Calculated properties

- CoSi$_{2}$ in Fm-3m, freestanding 0.75 nm thick membrane with (110) surface orientation, made, 4 atomic planes, ordered array of 5 H adatoms per nm² on the upper surface: r2SCAN optimized spacing between layers 1 and 2, counted from the top surface 1.872 angstrom, optimized spacing between layers 2 and 3, counted from the top surface 1.908 angstrom, optimized spacing between layers 3 and 4, counted from the top surface 1.843 angstrom
- Mo in Im-3m, freestanding 0.73 nm thick membrane with (111) surface orientation, made, 8 atomic planes, ordered array of 5.8 N adatoms per nm² on the upper surface: r2SCAN optimized spacing between layers 1 and 2, counted from the top surface 0.889 angstrom, optimized spacing between layers 2 and 3, counted from the top surface 0.732 angstrom, optimized spacing between layers 3 and 4, counted from the top surface 0.970 angstrom